First-principles data

With r2SCAN+rVV10, we obtain for the reaction O-H* + Si(OEt)4 + H2O → O-Si(OEt)3* + EtOH + H2O (first ligand exchange) on (101) surface of α-cristobalite SiO<sub>2</sub> with 4.9 Q³ silanols per nm² (simulation box cross-sectional area: 1.63 nm2) a final length of the Si-O bond formed in the reaction of 1.62 Å.
With r2SCAN+rVV10, we obtain for the reaction O-H* + SiH(NMe2)3 → O-SiH(NMe2)2* + HNMe2 (first ligand exchange) on hydroxylated wurtzite ZnO(10-10), with 3.0 terminal OH, 3.0 bridging OH and 3.0 H2O per nm² (1.34 nm² cell) a Si–O distance for the bond formed in the reaction, in the product of 1.67 Å.
With r2SCAN+rVV10, we obtain for the etch step (*Si)2(*SiH)Si(OH) + H2O2(g) → (*Si)(*SiH)Si(OH)2 + *Si(OH) (H2O2 breaking the Si-Si back bond) on (100) silicon with a 2×1 dimer reconstruction and every dimer atom singly H-terminated (simulation box with 1.18 nm² in-plane area) a minimum of the two new Si-O bond lengths in the product of 1.67 Å and a length of the longer of the two newly formed Si-O bonds in the product of 1.67 Å.